DFT results

We ran PBEsol on the Cr-Fe compound CrFe3 (P-6m2) (remark: doubtful) and found that its energy relative to the R-3m structure is 8.61 meV/atom.

We ran MACE-MPA-0+D3(BJ) (machine-learned potential) on spinel magnesium indium selenide and found that its energy relative to the R-3m structure is 20.83 meV/atom.